First-principles data

At the PET-OMat-S (machine-learned potential) level, a V_N⁰ center (next to 4 Al and 2 Sc) in ScAlN2 (P4/mmm) (64-atom supercell, referenced to the pure elements) shows a defect formation enthalpy ΔH_f of 3.17 eV.

At the DFT (PBEsol) level, SrBaPbF6 (P3m1) shows a V/N of 17.4 Å³/atom.

According to DFT (PBE), an Al_Ta⁰ center in double perovskite Sr2AlTaO6 (40-atom supercell, referenced to the pure elements) has a defect formation enthalpy ΔH_f of 4.81 eV.

According to DFT (PBEsol), In5Al3Te8 (C2) has a calculated electronic band gap of 0.00 eV.

At the DFT (PBEsol) level, GaBP2(11-20) surface (P3m1) (thickness t = 5.2 Å) shows a mean nearest-neighbour distance of 2.026 Å, a distance between the top and bottom atomic planes of the slab of 4.052 Å and a closest atom–atom distance of 1.895 Å.

At the DFT-LDA level, SnSiO4 (Cmmm) shows a calculated electronic band gap of 2.41 eV.

At the HSEsol level, β-BeO(001) surface (thickness t = 9.4 Å) shows a calculated smallest direct gap of 6.995 eV. When bulk BeO (P63mc) is measured, the band gap is 10.6 eV.

At the r2SCAN meta-GGA level, a neutral Ge vacancy (site 1 of 8) in SiGe (Pm) (32-atom cell, Si-rich) (remark: doubtful: it includes the strain energy of another functional's geometry) shows a defect formation enthalpy ΔH_f of 3.20 eV.

According to DFT (PBEsol), cubic double perovskite Sr2ScTaO6 has an average electron effective mass of 0.53 mₑ.

At the r2SCAN+D3(BJ) level, a (110) film of LiI (approximately 10 Å thick) shows a CBM depth below vacuum of 1.68 eV.

According to PBE+U, a Zn_Mn center (site 1 of 2) in SrMn2O4 (C2/c) (1 of 8 replaced) has a total spin moment m_s of the cell of 3.004 μB and a largest local magnetic moment (spin contribution) of 3.786 μB.

At the DFT-LDA level, a (010) film of Ba2AlAs (about 8 Å thick (on the ordered crystal's own axes), with In for the outermost Al) shows an electronic density of states near the Fermi level (within about 0.2 eV) of 0.951 states/eV per atom.

According to DFT (PBEsol), Mn substituting for Ti (8-fold site) in HfTi2NiSi4 (Pm) (12.5% Mn) has an electronic density of states near the Fermi level (within about 0.4 eV) of 0.566 states/eV per atom, a DOS spin polarization near E_F of -0.06 %, a total spin moment m_s of the cell of 1.735 μB and a largest local magnetic moment (spin contribution) of 2.067 μB.

At the optB88-vdW level, Cd4ZnTe5 (R3m) shows a harmonic mean of the directional hole effective masses of 0.150 mₑ.

According to DFT-LDA, a sheet of GeSb2Te4 (R3m) (number of layers: 2) (remark: doubtful) has a WF of 5.40 eV.

According to PW91, a (11-20) film of TaC (thickness of about 8 Å, with substitution of the outermost Ta by W) has an electronic density of states near the Fermi level (within about 0.2 eV) of 0.595 states/eV per atom.